Calculated properties

PdCl2 (space group C2/m) by HSE06+D3 → computed band gap 2.34 eV
HgBrCl (space group P2_1/c) by r2SCAN+rVV10 → cell volume per atom 29.4 A^3/atom
GaCo2Nb3 (space group Fd-3m) by DFT (r2SCAN) → E_f -0.15 eV atom⁻¹
GdBi(PO4)2 (space group I-4m2) by DFT (r2SCAN) → cell volume per atom 12.8 A^3/atom
NbBeCsO4 (space group P6_3) by hybrid DFT (HSE06) → computed band gap 6.15 eV
Mn2NiGaSn (space group P-6m2) by DFT (r2SCAN) → net spin moment 1.55 μB/atom
Mo3Te3Se (space group R-3) by r2SCAN+rVV10 → volumetric mass density 7.17 g cm⁻³, cohesive energy per atom 4.39 eV atom⁻¹, total density of states (TDOS) at E_F 0.51 per eV per atom
LiRh2Tl (space group Fm-3m) by DFT (r2SCAN) → net spin moment 0.00 μB/atom
CaLi2GeO4 (space group I-42m) by the RPA on formation and cohesion (on PBEsol's orbitals) → cohesive energy in the random-phase approximation 4.68 eV atom⁻¹, energy of formation from the elements within the RPA -2.47 eV atom⁻¹
Ga2CuNaTe4 (space group I-4) by HSEsol → E_f -0.49 eV atom⁻¹
Be3Li2KP3 (space group P2_1/m) by DFT (r2SCAN) → E_f -0.61 eV atom⁻¹
α-AlNaH4 by DFT (r2SCAN) → ΔE for H2 release 0.32 eV per molecule, first-step weight loss due to H2 release 2.24 %
AlIrRhFe2 (space group I4mm) by DFT (r2SCAN) → largest atom-resolved magnetic moment 3.23 μB, saturation magnetic polarisation J_s 1.30 T, magnitude of the spin polarization at the Fermi level 30 %, energy change from FM to the most stable non-FM ordering 30.4 meV per magnetic atom
Ga2I3 (space group P2_1/c) by r2SCAN+rVV10 → E_f -0.44 eV atom⁻¹
AlCoGd (space group R-3m) by DFT (r2SCAN) (remark: the magnetic order is undecided) → largest atom-resolved magnetic moment 7.38 μB, saturation magnetic polarisation J_s 1.31 T, magnitude of the spin polarization at the Fermi level 39 %; vs observed: AlCoGd (C14, P63/mmc): saturation moment per atom = 2.33 μB
Mg2LaSi2 (space group P4/mmm) by DFT (r2SCAN) → computed band gap 0.00 eV